| compound | space group | method | remark | ΔHf [eV per atom] | experiment |
|---|---|---|---|---|---|
| NaCaAs | F-43m, no. 216 | DFT-PBEsol | - | -0.85 | - |
| MgAg2GeSe4 | I-4, no. 82 | DFT-PBEsol | - | -0.42 | - |
| Ti5V | P-62m, no. 189 | DFT-HSE06 | doubtful: it includes the strain energy of another functional's geometry | 0.09 | - |
| CsRb2LaI6 | R3, no. 146 | DFT-HSE06 | - | -1.78 | - |
| GaAlTeS | P3m1, no. 156 | r2SCAN+D3(BJ) | - | -0.66 | - |
| In5GaAs2P4 | C2, no. 5 | GAM | - | -0.12 | - |
| Sc4Zn3Si | R-3m, no. 166 | DFT-r2SCAN | - | -0.50 | - |
| Li2Ba2SbBi | P-6m2, no. 187 | SevenNet-l3i5 (machine-learned potential) | - | -0.89 | - |
| Au4SnPbSb4 | C2/m, no. 12 | AM05 | doubtful: it includes the strain energy of another functional's geometry | 0.07 | - |
| SnGeAs2Se2 | Pnna | rVV10 | - | -0.15 | - |
| AlBAsSb | R3m, no. 160 | DFT-r2SCAN | - | 0.29 | - |
| NaAlO2 | I-42d, no. 122 | rVV10 | - | -2.78 | NaAlO2 (Pna21): formation enthalpy = -1137.3 kJ/mol (298 K) |